Simulation summary

α-cristobalite SiO2(101) with 4.9 single silanols per nm², band of the antisymmetric Si-C stretch of CH3 bonded to Si (mixed with the rock of CH3 bonded to Si; skeletal bend at Si bonded to two C and two O; one mode per cell) at the reacting site after the step O-H* + SiMe3(OMe) → O-SiMe2(OMe)* + CH4, 1.6 nm² cell; rev-vdW-DF2 (remark: the product may have lower forms); average length of the bonds undergoing the stretching vibration 1.856 Å